Rb2TiTeSeS in C2/m, No. 12
functional: r²SCAN+rVV10
heat of formation: -1.37 eV per atom

Y5Pa2O12 in C2/m, No. 12
functional: DFT (r2SCAN)
heat of formation: -3.68 eV per atom

Tl3RuBr2F6 in C2/m, No. 12
functional: DFT (r2SCAN)
heat of formation: -1.66 eV per atom

BaSrSn in Pnma, No. 62
functional: DFT (r2SCAN)
heat of formation: -0.79 eV per atom

HfZrTiNiPd3As4 in Pm, No. 6
functional: DFT (r2SCAN)
heat of formation: -0.83 eV per atom

Hf6Sn2As in P-62m, No. 189
functional: DFT (r2SCAN)
heat of formation: -0.58 eV per atom

Cs2HgPb in Cmcm
functional: DFT (r2SCAN)
heat of formation: -0.33 eV per atom

PbMgOsO6 in P312, No. 149
functional: DFT (r2SCAN)
heat of formation: -1.49 eV per atom